Calculated properties

P4/nmm LaCuOSe(100) on P21/m In6S7(001) by r2SCAN+rVV10 -> interface separation energy 0.93 J m⁻², shortest interatomic distance across the interface 2.50 Å, interface dipole Δ -1.12 eV
chalcopyrite AgGaTe2(110)/chalcopyrite CuInTe2(110) interface by r2SCAN+rVV10 -> interface separation work (W_sep) 0.85 J m⁻², shortest interatomic distance across the interface 2.58 Å, interface dipole Δ 0.08 eV
Si channel with an a-Zr0.8Hf0.2O2 dielectric by r2SCAN (remark: a learned potential made the glass; this method failed its lab check) -> mass density of the insulator 6.106 g/cm³, insulator ε∞ 4.510
largely disordered Pb3Ca gate on a-ZrO2 by r2SCAN (remark: a learned potential made the glass; this method failed its lab check) -> metal gate effective work function 3.581 eV
Co in place of Pt at the interface of PtSi(001) on Si(001), 0.84×10¹⁴ per cm² by r2SCAN (remark: an idealized interface; this method failed its lab check) -> dopant energy at the interface relative to that in bulk PtSi 0.29 eV
cubic Mo3Ga(111)/InSe(0001) (P-6m2) interface by r2SCAN+rVV10 -> shortest interatomic distance across the interface 2.57 Å, interface dipole Δ -1.18 eV
Pmmn TaNi3(010) on F-43m CuI(110) by r2SCAN+rVV10 -> shortest interatomic distance across the interface 2.35 Å, interface dipole Δ 0.44 eV
Cu3Au-type VIr3(100)/cubic CdS(100) interface by r2SCAN+rVV10 (remark: this method failed a lab check: work of separation) -> interface separation energy 3.05 J m⁻²
Pm-3m MgPd(110) on R3c BiFeO3(11-20) by r2SCAN+rVV10 -> shortest interatomic distance across the interface 1.94 Å, interface dipole Δ -0.68 eV
tetragonal TiAl(110)/cubic AlP(110) interface by r2SCAN+rVV10 -> shortest interatomic distance across the interface 2.42 Å, interface dipole Δ -0.37 eV
gallium replacing silicon at the interface between type-B CoSi2(111) and Si(111), incorporated dose: 1.95x10^14 at/cm2 by r2SCAN (remark: the contact is strongly strained; an idealized interface; this method failed its lab check) -> impurity energy at the interface relative to the Si interior -0.73 eV, dopant energy at the interface relative to that in bulk CoSi2 -0.60 eV, E(impurity in CoSi2) − E(impurity in Si) -0.13 eV
junction between Ba0.5Ca0.5TiO3 and KTa0.5Sb0.5O3 on Ba0.5Ca0.5TiO3(001) by a dielectric-dependent hybrid + SOC -> valence band step from the second layer to the first layer 0.906 eV, calculated bandgap of the first layer 3.390 eV, calculated bandgap of the second layer 5.479 eV
crystalline Ta3Pt gate on a-HfO2, with 2 interfacial O atoms per nm² by r2SCAN with HSE06 band edges (remark: a learned potential made the glass; doubtful) -> hole barrier height 3.953 eV
AuSb2 contact to 6H-SiC(000-1) by r2SCAN with HSE06 band edges (remark: this method failed its lab check) -> electron barrier height 1.70 eV, hole barrier height 1.20 eV
cubic BaF2(111)/CaF2-type NiSi2(111) interface by r2SCAN+rVV10 (remark: an idealized interface; this method failed its lab check) -> clamped-ion inverse interface capacitance 1.7 m²/F, EOT adder in the frozen-ion approximation 0.6 Å
P-3m1 PtSe2(0001) on R-3m RbErS2(10-14) by r2SCAN+rVV10 -> shortest interatomic distance across the interface 3.31 Å, interface dipole Δ 0.65 eV